Computed values

1. the reaction Ir(hfac)(CO)2* → Ir(hfac)(CO)* + CO* on Ir(111) precovered with 5.6 NH per nm², 1.61 nm² cell, hfac: hexafluoroacetylacetonate: rev-vdW-DF2 (remark: the layer has a lower arrangement that the search missed; the barrier may be too high, as the path starts above the reactants' lowest state; counts from the reactant's rearranged layer; the top may be too high, as its layer is in a higher form than the reactant's; the search may have missed a lower arrangement of the layer) breaking Ir-C bond distance at the TS 2.79 Å, abs(ν_imag) at the TS, rigid slab 201 1/cm, net adsorbate charge at the transition state from Bader analysis -0.69 e, zero-point energy contribution to the forward activation barrier -0.03 eV